Calculated properties

When a Re_Si center in Si (in its lowest form at each charge) is calculated with r²SCAN, the principal value of the isotropic elastic dipole tensor, P, for q = +1 and E_F = E_VBM (positive = expansive) is 2.0 eV. When a Cr_i center in 3C-SiC in F-43m (in the lowest form on its migration path) is calculated with HSE06 (remark: not checked against measurements), the principal value of the isotropic elastic dipole tensor, P, for q = +1 and E_F = E_VBM (positive = expansive) is 18.3 eV.